{"formula": "Au2ZnSiS4", "sg": "Pmn21", "case": "-3.6% biaxial strain in the (001) plane, other dimensions held", "xc": "hybrid DFT (HSE06)", "calculated electronic band gap [eV]": 2.31}
{"formula": "K2Cd2OSe2", "sg": "C2/m", "case": "+1.5% biaxial strain in the (010) plane", "xc": "DFT (PBEsol)", "calculated smallest valence-to-conduction band gap at the same k-point [eV]": 1.204}